formula & symmetry & case & theory & remark & result & measured \\
\hline
La2Lu2Si2O & I4/mmm & - & PBEsol & - & DOS within ~0.4 eV of E$_{F}$ 0.730 states/eV per atom & - \\
NaCuMnSe$_{2}$ & P3m1 & - & vdW-DF-C09 & - & maximum local spin moment 4.380 μ_B & - \\
Cu2As2SeS & P21/c & 2 + 2 superlattice & r2SCAN & - & ρ$_{calc}$ 5.283 g/cm^3; mean nearest-neighbor separation 2.310 Å; unit cell dimension a 7.695 Å; unit-cell edge length b 5.497 Å; length of lattice vector c 11.53 Å; conventional unit-cell parameter β 90.13 deg & - \\
Hf$_{4}$Co$_{2}$NiPt & P-1 & 2/2 superlattice & MACE-MPA-0 (machine-learned potential) & - & E$_{form}$ -0.63 eV atom⁻¹ & - \\
CoPdMnNi & R-3m & 4 + 4 superlattice & SevenNet-l3i5 (machine-learned potential) & - & E$_{form}$ 0.10 eV atom⁻¹ & - \\
MoWB2O8 & P-4 & 1 + 1 superlattice & OFR2 & doubtful: the cell isn't fully relaxed & E$_{form}$ -1.93 eV atom⁻¹ & - \\
Po$_{3}$Bi$_{2}$ & - & atomically thin sheet, 180°-twisted bilayer with Po directly above non-interfacial Po & LDA & - & adhesion energy between the two layers 0.420 J/m² & - \\
SnHgSe$_{2}$ & - & atomically thin sheet, parallel-stacked bilayer, Se on top of Se & r²SCAN+D3(BJ) & - & adhesion energy between the two layers 0.177 J/m² & - \\
Mg$_{2}$YGe$_{2}$ & I4/mmm & - & LDA (VWN) & - & calculated bandgap energy 0.00 eV & - \\
W$_{2}$BC$_{2}$ & Imm2 & - & optPBE-vdW & - & atomic volume 9.6 Å³ per atom & - \\
FeSi2 & P4/mmm & - & HSE06 & doubtful: it includes the strain energy of another functional's geometry & E$_{form}$ -0.03 eV atom⁻¹ & formation enthalpy = -77.8 kJ/mol (tetragonal) \\
PtAuIn$_{3}$ & P2/c & 2/2 superlattice & PET-MAD-S 1.6 (machine-learned potential) & - & Hill-averaged shear modulus G$_{H}$ 16.37 GPa; aggregate Young's modulus Y (VRH) 45.56 GPa; Poisson's ratio (Hill) 0.392; longitudinal acoustic velocity (polycrystalline average) 2.833 km s⁻¹; polycrystalline transverse sound velocity 1.196 km s⁻¹; elastic Debye temperature θ$_{D}$ 145.1 K & - \\
B$_{2}$AsP & P-4m2 & 4/4 superlattice & DD-PBE0 & - & calculated bandgap energy 1.32 eV & - \\
HfZrInN & P2/m & 1/1 superlattice & MACE-MPA-0 (machine-learned potential) & - & E$_{form}$ -1.05 eV atom⁻¹ & - \\
PbSeS & P2/m & 1 + 1 superlattice & LDA & - & calculated bandgap energy 0.16 eV & - \\
VPdIr$_{2}$Pt$_{2}$ & C2/m & 1/1 superlattice & r2SCAN & - & DOS within ~0.4 eV of E$_{F}$ 1.146 states/eV per atom & - \\